First-principles data

When Ni2ZrSi2 (I4/mmm, #139) is calculated with mBEEF (remark: doubtful: it includes the strain energy of another functional's geometry), the heat of formation is -0.81 eV/atom. When the (110) surface of Zr5Se4 (I4/m, #87) (21.9 Å film) is calculated with r2SCAN meta-GGA, the surface energy σ is 0.56 J/m2. When Al3NiNb2 (R-3m, #166) is calculated with PET-OMat-S (machine-learned potential), the average volume per atom is 15.0 Å³ per atom. When a (110)-oriented slab of Al2MnV (about 12 Å thick, with In for the outermost Al) is calculated with DFT (PBEsol) (remark: doubtful), the WF is 4.35 eV. When a V_{Cs}⁰ center in AgLuCs2Cl6 (Fm-3m, #225) (40-atom cell, from the pure elements) is calculated with HSE06 hybrid DFT (remark: doubtful: it includes the strain energy of another functional's geometry), the formation energy is 5.73 eV. We ran HSE06 hybrid DFT on the (11-20) surface of Hf3O (P6322) (11.0 Å film) (remark: doubtful: it includes the strain energy of another functional's geometry) and found that its surface energy σ is 2.63 J/m2. We ran r2SCAN+rVV10+SOC on the (11-20) surface of BiCuSr (P-6m2, #187) (18.2 Å film) and found that its WF is 3.40 eV. When the (010) surface of InAlPSb (Cc) (4.2 Å film) is calculated with TASK, the conduction band minimum below the vacuum level is 3.14 eV.